step in which adsorbed CH2CO and adsorbed O react to give adsorbed CHCO and adsorbed OH on Ru(10-11) by r2SCAN+rVV10//rev-vdW-DF2 (remark: the same calculation in rev-vdW-DF2 missed its lab check) => ΔE‡ from the separately adsorbed reactants 1.52 eV
step in which adsorbed CH2CCH and adsorbed O react to give adsorbed CHCCH and adsorbed OH on Mo(321) by optB88-vdW//rev-vdW-DF2 (remark: the same calculation in rev-vdW-DF2 missed its lab check) => ΔE‡ from the separately adsorbed reactants 1.63 eV
the reaction acac* + O* → CH3C(O)CHC(CH2)O* + OH* on Rh(211), acac: acetylacetonate by rev-vdW-DF2 (remark: this method missed its lab check; a lower path, on which other bonds change too, may exist; the barrier may be too low, as DFT didn't follow the whole path) => ΔE‡ from the separately adsorbed reactants 0.90 eV
the reaction MoCl2* + H* → MoCl* + HCl* on Mo/Si-terminated tetragonal MoSi2(110) by RPBE//rev-vdW-DF2 => ΔE‡ from the separately adsorbed reactants 1.52 eV